Computed values

## the reaction Sc(N(CH3)2)3* → Sc(CH3NCH2)(N(CH3)2)2* + H* on Al/Sc-terminated Al3Sc(111) precovered with 15.3 Al per nm², 2.03 nm² cell
harmonic transition-state theory on optB88-vdW//rev-vdW-DF2 results
remark: the same calculation in rev-vdW-DF2 missed its lab check on clean surfaces' barriers; the surface itself rearranges; an adsorbed state may be short-lived; the barrier may be far too high, as the path may not begin at the reactant's lowest pose; only an estimate, as no saddle converged; may be too fast, as any rise to the separated fragments isn't counted
log10 of the forward rate coefficient in s⁻¹ at 200 °C: 0.4
log10 of the forward rate coefficient in s⁻¹ at 300 °C: 2.5
log10 of the forward rate coefficient in s⁻¹ at 400 °C: 4.1

## reaction Rh(C2H4)2(acac)* + O* → Rh(CH3C(O)CHC(CH2)O)(C2H4)2* + OH* on Rh(211) precovered with 7.9 O per nm², 1.78 nm² cell, acac: acetylacetonate
harmonic transition-state theory on optB88-vdW//rev-vdW-DF2 results
remark: the same calculation in rev-vdW-DF2 missed its lab check on clean surfaces' barriers; the surface itself rearranges; the layer rearranges into a higher form than its reference, and a lower one may exist; the barrier may be too high, as the path starts above the reactants' lowest state; may be too fast, as any rise to the separated fragments isn't counted
log10 of the forward reaction rate per site in s⁻¹ at unit coverages and 200 °C: -4.6
log10 of the forward reaction rate per site in s⁻¹ at unit coverages and 300 °C: -1.8
log10 of the forward reaction rate per site in s⁻¹ at unit coverages and 400 °C: 0.2

## surface reaction MoO2Br2_ads → MoO2Br_ads + Br_ads on Mo(321) with 6.3 × 10¹⁴ cm⁻² of preadsorbed Br, A = 1.11 nm²
harmonic transition-state theory on RPBE//rev-vdW-DF2 results
remark: the layer rearranges into a higher form than its reference, and a lower one may exist; the saddle has no imaginary mode on a rigid slab; may be too fast, as any rise to the separated fragments isn't counted
log10 of the forward rate coefficient in s⁻¹ at 200 °C: 8.1
log10 of the forward rate coefficient in s⁻¹ at 300 °C: 8.8
log10 of the forward rate coefficient in s⁻¹ at 400 °C: 9.4

## CH2CH* ⟶ C2H2* + H* on the Si-terminated ZrSi2(021) surface (c < a < b)
harmonic transition-state theory on r2SCAN+rVV10//rev-vdW-DF2 results
remark: the same calculation in rev-vdW-DF2 missed its lab check on barriers
log10 of the forward rate coefficient in s⁻¹ at 200 °C: 4.1
log10 of the forward rate coefficient in s⁻¹ at 300 °C: 5.6
log10 of the forward rate coefficient in s⁻¹ at 400 °C: 6.6
base-10 logarithm of the per-site reverse rate constant in s⁻¹ at 300 °C and unit coverages: 4.9

## the reaction Ru(dmbd)(CO)3* → Ru(CH3C(CH)C(CH2)CH3)(CO)3* + H* on Ru(10-15) precovered with 5.9 CO per nm², 1.69 nm² cell, dmbd: 2,3-dimethylbutadiene
harmonic transition-state theory on r2SCAN+rVV10//rev-vdW-DF2 results
remark: the same calculation in rev-vdW-DF2 missed its lab check on clean surfaces' barriers; may be too fast, as any rise to the separated fragments isn't counted
log10 of the forward rate coefficient in s⁻¹ at 200 °C: 6.4
log10 of the forward rate coefficient in s⁻¹ at 300 °C: 7.7
log10 of the forward rate coefficient in s⁻¹ at 400 °C: 8.6

## the reaction SiClN(CH3)2* → N(CH3)2* + SiCl* on Mo/Si-terminated tetragonal MoSi2(110)
harmonic transition-state theory on optB88-vdW//rev-vdW-DF2 results
remark: the same calculation in rev-vdW-DF2 missed its lab check on barriers
log10 of the forward rate coefficient in s⁻¹ at 200 °C: 4.5
log10 of the forward rate coefficient in s⁻¹ at 300 °C: 6.0
log10 of the forward rate coefficient in s⁻¹ at 400 °C: 7.1
base-10 logarithm of the per-site reverse rate constant in s⁻¹ at 300 °C and unit coverages: 7.1

## reaction Ir(C2H4)(Cp)* → Ir(Cp)* + C2H4* on Ir(111)
harmonic transition-state theory on RPBE//rev-vdW-DF2 results
remark: an adsorbate's ring lies on the surface, and has nearly left its metal; the barrier may be far too high, as the path may not begin at the reactant's lowest pose
log10 of the forward rate coefficient in s⁻¹ at 200 °C: 6.2
log10 of the forward rate coefficient in s⁻¹ at 300 °C: 7.6
log10 of the forward rate coefficient in s⁻¹ at 400 °C: 8.5

## the reaction TiCpCl3* → TiCpCl2* + Cl* on Si-terminated C54-TiSi2(111) precovered with 17.6 Ti per nm², 1.36 nm² cell
harmonic transition-state theory on RPBE//rev-vdW-DF2 results
remark: the program warned about an electronic state; an adsorbed state may be short-lived; it may split as it lands; may be too fast, as any rise to the separated fragments isn't counted
log10 of the forward rate coefficient in s⁻¹ at 200 °C: 10.6
log10 of the forward rate coefficient in s⁻¹ at 300 °C: 10.9
log10 of the forward rate coefficient in s⁻¹ at 400 °C: 11.2